Computed values

According to MACE-MPA-0 (machine-learned potential), NaLi4NBr2 (R-3m) has an elastic tensor component C44 of 24.28 GPa, a ν_VRH of 0.222, an isotropic aggregate V_P of 4.960 km/s, a polycrystalline transverse sound velocity of 2.964 km/s and a Debye characteristic temperature from elastic data of 382.3 K.